According to harmonic transition-state theory on RPBE//rev-vdW-DF2, the reaction Ru(C2H5)Cp(CO)2* + H* → RuCp(CO)2* + C2H6* on Ru(0001) precovered with 7.5 H per nm² (1.59 nm² cell) (remark: the path may rise further; only an estimate, as no saddle converged; may be too fast, as any rise to the separated fragments isn't counted) has a log10 k_fwd (s⁻¹ per site, unit coverages) at 200 °C of 2.5, a log10 k_fwd (s⁻¹ per site, unit coverages) at 300 °C of 4.4 and a log10 k_fwd (s⁻¹ per site, unit coverages) at 400 °C of 5.8.